* methylated amorphous SiO2 (a model of SiOCH), with 2.8 Si-CH3 and 1.4 OH per nm², reaction Mo(MeCp)(CO)2(NO) → Mo(MeCp)(CO)(NO)* + CO (Mo(MeCp)(CO)2(NO) = dicarbonyl(methylcyclopentadienyl)(nitrosyl)molybdenum), 1.45 nm² cell, gas at 10 Pa: transition-state theory on optB88-vdW//r2SCAN+rVV10 (remark: r2SCAN+rVV10 missed its lab check on sticking probabilities; from a constrained structure, not a true saddle; one patch of a glass that a learned potential made; the slab may have a lower form; with estimated vibrations) log10(r$_{net}$ / s⁻¹) per site at 150 °C, competing reactions neglected -11.8, log10(r$_{net}$ / s⁻¹) per site at 250 °C, competing reactions neglected -9.7, log10(r$_{net}$ / s⁻¹) per site at 350 °C, competing reactions neglected -8.4, log10(r$_{net}$ / s⁻¹) per site at 450 °C, competing reactions neglected -7.5
* NH$_{2}$/NH-terminated amorphous Si$_{3}$N$_{4}$ (4.3 NH$_{2}$/nm², 4.3 NH/nm²), reaction N-[C3H7Cl2Si]* + HfCp(NMe2)3 → N-Hf(C5H5)(NMe2)2* + [C3H7Cl2Si]NMe2 (HfCp(NMe2)3 = (cyclopentadienyl)tris(dimethylamido)hafnium) at a full inhibitor layer of trichloro(propyl)silane (bound by Si(nPr)Cl3 + H* → SiC3H7Cl2* + HCl; 2.6 per nm²), less one molecule per cell,, 1.16 nm² surface unit cell, gas-phase pressure of 10 Pa: transition-state theory on optB88-vdW//r2SCAN+rVV10 (remark: not checked against measurements; from a constrained structure, not a true saddle; its edge-sharing tetrahedra may be unusually reactive; one patch of a glass that a learned potential made; the final products' energy is unknown; the slab has a lower form; with estimated vibrations) log10(r$_{net}$ / s⁻¹) per site at 150 °C, competing reactions neglected -42.0, log10(r$_{net}$ / s⁻¹) per site at 250 °C, competing reactions neglected -35.3, log10(r$_{net}$ / s⁻¹) per site at 350 °C, competing reactions neglected -30.7
* wurtzite-structure (B4) CoO(0001) with 5.7 bridging OH per nm², standing in for the native oxide of cobalt, reaction Mo(NMe2)4 → Mo(NMe2)3* + NMe2* (with further changes of bonds; Mo(NMe2)4 = tetrakis(dimethylamido)molybdenum), 1.40 nm² surface unit cell, gas-phase pressure of 10 Pa: transition-state theory on rev-vdW-DF2//r2SCAN+rVV10 (remark: this method missed its lab check on sticking probabilities; an electron probably moves on adsorption; includes a rearrangement of the surface; its electronic state is in doubt; other bonds change too; the product can fall back, so it assumes a further step that takes 1 s; this method nearly closes the oxide's gap; with estimated vibrations) log10(r$_{net}$ / s⁻¹) per site at 150 °C, competing reactions neglected 4.2, log10(r$_{net}$ / s⁻¹) per site at 250 °C, competing reactions neglected 4.1, log10(r$_{net}$ / s⁻¹) per site at 350 °C, competing reactions neglected 3.0, log10(r$_{net}$ / s⁻¹) per site at 450 °C, competing reactions neglected 0.2
* a-HfO$_{2}$ with an OH site density of 6.7 sites/nm², reaction C6H13S* → C6H12 + S* + H* at a full inhibitor layer of hexanethiol (bound by HexSH + OH* → C6H13S* + H2O; 4.2 per nm²), 1.19 nm² of surface per supercell: transition-state theory on ωB97M-V//r2SCAN+rVV10 (remark: r2SCAN+rVV10 missed its lab check on layers' densities and losses; one patch of a glass that a learned potential made; the loss may only thin the layer; with estimated vibrations) log10(r$_{net}$ / s⁻¹) per site at 150 °C, competing reactions neglected -15.4, log10(r$_{net}$ / s⁻¹) per site at 250 °C, competing reactions neglected -9.9, log10(r$_{net}$ / s⁻¹) per site at 350 °C, competing reactions neglected -6.3, log10(r$_{net}$ / s⁻¹) per site at 450 °C, competing reactions neglected -3.6
* hydroxylated m-ZrO$_{2}$(-111) surface (4.5 bridging OH/nm²), reaction O-H* + MoCl5 → O-MoCl4* + HCl at a full inhibitor layer of butylphosphonic acid (bound by BuPO3H2 + OH* → PC4H10O3* + H2O; 4.5 per nm²), less one molecule per cell,, 1.33 nm² surface unit cell, gas-phase pressure of 10 Pa: transition-state theory on HSE06-D3(BJ)//r2SCAN+rVV10 (remark: not checked against measurements; a surface atom is drawn up, over an unknown barrier; an unconfirmed saddle; other bonds change too; the reference layer relaxed to a lower form; the separated products may be too high; with estimated vibrations) log10(r$_{net}$ / s⁻¹) per site at 250 °C, competing reactions neglected -6.9, log10(r$_{net}$ / s⁻¹) per site at 400 °C, competing reactions neglected -5.5, log10(r$_{net}$ / s⁻¹) per site at 550 °C, competing reactions neglected -4.5
* clean (0001) facet of Ru, reaction Ru(EtCp)(dmpd) → C14H19Ru* + H* (by C-H scission; Ru(EtCp)(dmpd) = (2,4-dimethylpentadienyl)(ethylcyclopentadienyl)ruthenium), 1.01 nm² surface unit cell, gas-phase pressure of 10 Pa: transition-state theory on r2SCAN+rVV10 (remark: this method missed its lab check on sticking probabilities; a lower path may exist; assumes that the H is carried off; crowded by its periodic images; the adsorbed molecule has a nearly broken bond) log10(r$_{net}$ / s⁻¹) per site at 150 °C, competing reactions neglected -4.7, log10(r$_{net}$ / s⁻¹) per site at 250 °C, competing reactions neglected -1.0, log10(r$_{net}$ / s⁻¹) per site at 350 °C, competing reactions neglected 1.5, log10(r$_{net}$ / s⁻¹) per site at 450 °C, competing reactions neglected 3.2
* a-Al$_{2}$O$_{3}$ with an OH site density of 7.2 sites/nm², reaction [C11H19O2]* + Mo(CO)6 → [C11H19O2]Mo(CO)5* + CO at a full inhibitor layer of 2,2,6,6-tetramethyl-3,5-heptanedione (enol) (bound by Hthd + OH* → C11H19O2* + H2O; 1.8 per nm²), less one molecule per cell,, 1.11 nm² surface unit cell, gas-phase pressure of 10 Pa: transition-state theory on HSE06-D3(BJ)//r2SCAN+rVV10 (remark: not checked against measurements; one patch of a glass that a learned potential made; the slab has a lower form; with estimated vibrations) log10(r$_{net}$ / s⁻¹) per site at 150 °C, competing reactions neglected -14.4, log10(r$_{net}$ / s⁻¹) per site at 250 °C, competing reactions neglected -11.8, log10(r$_{net}$ / s⁻¹) per site at 350 °C, competing reactions neglected -10.0
* bare Cu(111), reaction [C5H4N]* + Ru(tmm)(CO)3 → [C5H4N]Ru(tmm)(CO)2* + CO (Ru(tmm)(CO)3 = tricarbonyl(trimethylenemethane)ruthenium) at a full inhibitor layer of pyridine (bound by pyridine → C5H4N* + ½ H2; 4.7 per nm²), 1.48 nm² cell, gas at 10 Pa: transition-state theory on rev-vdW-DF2//r2SCAN+rVV10 (remark: not checked against measurements; from a constrained structure, not a true saddle; the final products' energy is unknown; with estimated vibrations) log10(r$_{net}$ / s⁻¹) per site at 150 °C, competing reactions neglected -34.3, log10(r$_{net}$ / s⁻¹) per site at 250 °C, competing reactions neglected -27.9, log10(r$_{net}$ / s⁻¹) per site at 350 °C, competing reactions neglected -23.5
* clean (110) facet of W, reaction HfCl4 → HfCl3* + Cl* at a full inhibitor layer of iodoethane (bound by EtI → C2H4* + I* + ½ H2; 2.7 per nm²), 1.48 nm² surface unit cell, gas-phase pressure of 10 Pa: transition-state theory on optB88-vdW//r2SCAN+rVV10 (remark: not checked against measurements; no saddle was found; the inhibitors move aside, over an unknown barrier; the product can fall back, so it assumes a further step that takes 1 s; the products lie above the transition state; with estimated vibrations) log10(r$_{net}$ / s⁻¹) per site at 150 °C, competing reactions neglected -10.8, log10(r$_{net}$ / s⁻¹) per site at 250 °C, competing reactions neglected -11.4, log10(r$_{net}$ / s⁻¹) per site at 350 °C, competing reactions neglected -11.8
* clean (110) facet of Mo, reaction [C8H17S]* + MoCl5 → Cl* + [C8H17S]MoCl4* at a full inhibitor layer of 1-octanethiol (bound by OctSH → C8H17S* + ½ H2; 5.9 per nm²), less one molecule per cell,, 1.54 nm² surface unit cell, gas-phase pressure of 10 Pa: transition-state theory on r2SCAN+rVV10 (remark: not checked against measurements; each molecule is taken to wait as the bound ion; from a constrained structure, not a true saddle; the adsorbed precursor is ionized, so this holds only at about one per cell; the rate leaves out the wait in a deeper state, so may be far too fast; the reference layer relaxed to a lower form; the top may be a constrained point on the way into the layer; with estimated vibrations) log10(r$_{net}$ / s⁻¹) per site at 250 °C, competing reactions neglected 1.8, log10(r$_{net}$ / s⁻¹) per site at 400 °C, competing reactions neglected 2.0, log10(r$_{net}$ / s⁻¹) per site at 550 °C, competing reactions neglected 1.5
* a-TiO$_{2}$ with an OH site density of 4.1 sites/nm², reaction O-H* + TiCl4 → O-TiCl3* + HCl at a full inhibitor layer of aniline (bound by aniline + OH* → C6H6N* + H2O; 2.7 per nm²), 1.46 nm² surface unit cell, gas-phase pressure of 10 Pa: transition-state theory on HSE06-D3(BJ)//r2SCAN+rVV10 (remark: not checked against measurements; one patch of a glass that a learned potential made; with estimated vibrations) log10(r$_{net}$ / s⁻¹) per site at 150 °C, competing reactions neglected 2.0, log10(r$_{net}$ / s⁻¹) per site at 250 °C, competing reactions neglected 3.9, log10(r$_{net}$ / s⁻¹) per site at 350 °C, competing reactions neglected 4.2
* clean (0001) facet of Co, reaction Ru(tmm)(CO)3 → Ru(tmm)(CO)2* + CO* (Ru(tmm)(CO)3 = tricarbonyl(trimethylenemethane)ruthenium) at a full inhibitor layer of butanethiol (bound by BuSH → C4H9S* + ½ H2; 6.1 per nm²), 1.47 nm² surface unit cell, gas-phase pressure of 10 Pa: transition-state theory on optB88-vdW//r2SCAN+rVV10 (remark: not checked against measurements; from a constrained structure, not a true saddle; other bonds change too; the final products' energy is unknown; the inhibitors move aside, over an unknown barrier; the top may be a constrained point on the way into the layer; with estimated vibrations) log10(r$_{net}$ / s⁻¹) per site at 150 °C, competing reactions neglected -81.1, log10(r$_{net}$ / s⁻¹) per site at 250 °C, competing reactions neglected -65.9, log10(r$_{net}$ / s⁻¹) per site at 350 °C, competing reactions neglected -55.5
* a-Si$_{2}$N$_{2}$O (NH$_{2}$: 1.7 nm⁻², OH: 3.4 nm⁻², NH: 3.4 nm⁻²), reaction O-[C3H9Si]* + MoCl5 → O-MoCl4* + [C3H9Si]Cl at a full inhibitor layer of (dimethylamino)trimethylsilane (bound by SiMe3(NMe2) + H* → SiC3H9* + C2H7N; 2.5 per nm²), less one molecule per cell,, 1.18 nm² surface unit cell, gas-phase pressure of 10 Pa: transition-state theory on rev-vdW-DF2//r2SCAN+rVV10 (remark: not checked against measurements; its edge-sharing tetrahedra may be unusually reactive; one patch of a glass that a learned potential made; the slab has a lower form; with estimated vibrations) log10(r$_{net}$ / s⁻¹) per site at 250 °C, competing reactions neglected -19.6, log10(r$_{net}$ / s⁻¹) per site at 400 °C, competing reactions neglected -16.0, log10(r$_{net}$ / s⁻¹) per site at 550 °C, competing reactions neglected -13.7
* a-Ta$_{2}$O$_{5}$ with an OH site density of 4.7 sites/nm², reaction Hf(NMe2)4 → HfC8H24N4(H2)* (in which the surface's O-H bond parts, with what it took from the surface in brackets; Hf(NMe2)4 = tetrakis(dimethylamido)hafnium) at a full inhibitor layer of trimethoxy(propyl)silane (bound by Si(nPr)(OMe)3 + H* → SiC5H13O2* + CH4O; 1.6 per nm²), less one molecule per cell,, 1.27 nm² surface unit cell, gas-phase pressure of 10 Pa: transition-state theory on r2SCAN+rVV10 (remark: not checked against measurements; one patch of a glass that a learned potential made; the product can fall back, so it assumes a further step that takes 1 s; the slab has a lower form; with estimated vibrations) log10(r$_{net}$ / s⁻¹) per site at 150 °C, competing reactions neglected 0.2, log10(r$_{net}$ / s⁻¹) per site at 250 °C, competing reactions neglected -3.6, log10(r$_{net}$ / s⁻¹) per site at 350 °C, competing reactions neglected -6.2
* Si(100)-(2×1) with one Si–OH and one Si–H per dimer and all Si–OH sites along the same edge of the row, reaction O-H* + MoO2Cl2 → O-MoOCl2(OH)*, 1.18 nm² surface unit cell, gas-phase pressure of 10 Pa: transition-state theory on rev-vdW-DF2//r2SCAN+rVV10 (remark: this method missed its lab check on sticking probabilities; a higher saddle may lie on the way; an unconfirmed saddle; from a constrained structure, not a true saddle; the product can fall back, so it assumes a further step that takes 1 s; with estimated vibrations) log10(r$_{net}$ / s⁻¹) per site at 150 °C, competing reactions neglected -4.3, log10(r$_{net}$ / s⁻¹) per site at 250 °C, competing reactions neglected -6.1, log10(r$_{net}$ / s⁻¹) per site at 350 °C, competing reactions neglected -7.4, log10(r$_{net}$ / s⁻¹) per site at 450 °C, competing reactions neglected -8.3
* O-terminated TiN(111) with 1 ML O on the sites of the next N layer and H on 1/3 of the O atoms, reaction OH* + Hacac → acac* + H2O (Hacac = acetylacetone (enol)), 0.93 nm² surface unit cell, gas-phase pressure of 10 Pa: transition-state theory on rev-vdW-DF2//r2SCAN+rVV10 (remark: this method missed its lab check on sticking probabilities; a higher saddle may lie on the way) log10(r$_{net}$ / s⁻¹) per site at 150 °C, competing reactions neglected -26.3, log10(r$_{net}$ / s⁻¹) per site at 250 °C, competing reactions neglected -21.4, log10(r$_{net}$ / s⁻¹) per site at 350 °C, competing reactions neglected -18.0, log10(r$_{net}$ / s⁻¹) per site at 450 °C, competing reactions neglected -15.6